Q: What does harmonic transition-state theory on optB88-vdW//rev-vdW-DF2 give for HN(CH3)2(ads) → CH3NHCH2(ads) + H(ads) on Si-terminated RhSi(011) (MnP type, axes b < a < c) (remark: the same calculation in rev-vdW-DF2 missed its lab check on barriers)?
A: The log10 of the rate constant of the forward reaction in s⁻¹ at 200 °C is -2.3, the log10 of the rate constant of the forward reaction in s⁻¹ at 300 °C is 0.3, the log10 of the rate constant of the forward reaction in s⁻¹ at 400 °C is 2.1, the log10 of the backward rate constant in site⁻¹ s⁻¹ at 300 °C and unit coverages is 4.8 and the common logarithm of the reaction probability per molecule striking the surface from the gas at 300 °C is -3.3.

Q: What does harmonic transition-state theory on rev-vdW-DF2 give for the dissociation of adsorbed CH3C(CH)C(CH2)CH2 into adsorbed CH3C(C)C(CH2)CH2 and H on Ru(10-15) (remark: this method missed its lab check on barriers)?
A: The log10 of the rate constant of the forward reaction in s⁻¹ at 200 °C is 12.6, the log10 of the rate constant of the forward reaction in s⁻¹ at 300 °C is 12.8, the log10 of the rate constant of the forward reaction in s⁻¹ at 400 °C is 12.9 and the log10 of the backward rate constant in site⁻¹ s⁻¹ at 300 °C and unit coverages is 5.8.

Q: What does harmonic transition-state theory on r²SCAN+rVV10//rev-vdW-DF2 give for the dissociation of CH2NH2* into CHNH2* and H* on N-terminated ε-TaN(10-11) (remark: the same calculation in rev-vdW-DF2 missed its lab check on barriers)?
A: The log10 of the rate constant of the forward reaction in s⁻¹ at 200 °C is 4.9, the log10 of the rate constant of the forward reaction in s⁻¹ at 300 °C is 6.3, the log10 of the rate constant of the forward reaction in s⁻¹ at 400 °C is 7.2 and the log10 of the backward rate constant in site⁻¹ s⁻¹ at 300 °C and unit coverages is 0.6.

Task: estimate the harmonic transition-state theory on optB88-vdW//rev-vdW-DF2 result for surface decomposition of CHNH2* to CNH2* + H* on the Si termination of Mo3Si(110) (remark: the same calculation in rev-vdW-DF2 missed its lab check on barriers).
Answer: log10 of the rate constant of the forward reaction in s⁻¹ at 200 °C 3.4, log10 of the rate constant of the forward reaction in s⁻¹ at 300 °C 5.2, log10 of the rate constant of the forward reaction in s⁻¹ at 400 °C 6.5 and log10 of the backward rate constant in site⁻¹ s⁻¹ at 300 °C and unit coverages 10.0